{"compound": "PtAlNbO6", "space_group": "#30", "method": "DFT-r2SCAN", "net spin moment [μB per atom]": 0.00}
{"compound": "Fe2O(AsO4)", "space_group": "#62", "method": "r2SCAN+U", "bulk modulus B0 [GPa]": 112}
{"compound": "IrCuSi2", "space_group": "#15", "method": "DFT-PBEsol", "V/N [A^3/atom]": 14.1}
{"compound": "Eu3Cu2Se4", "space_group": "#166", "method": "DFT-r2SCAN", "V/N [A^3/atom]": 24.0}
{"compound": "BaTi2PdAs4", "space_group": "#57", "method": "DFT-r2SCAN", "total density of states (TDOS) at EF [per eV per atom]": 0.325}
{"compound": "ZnTa2N4", "space_group": "P63mc", "method": "DFT-r2SCAN", "E_form [eV atom⁻¹]": -0.95}
{"compound": "Ba3Ni3As4", "space_group": "#12", "method": "DFT-r2SCAN", "crystal density [g/cm^3]": 5.96, "energy above the lowest-energy combination of other phases [meV/atom]": 24, "atomisation energy per atom [eV atom⁻¹]": 4.04, "total density of states (TDOS) at EF [per eV per atom]": 0.54}
{"compound": "MnFe6Si", "space_group": "#65", "system": "(112) surface", "method": "DFT-r2SCAN", "E_surf [J m-2]": 2.45}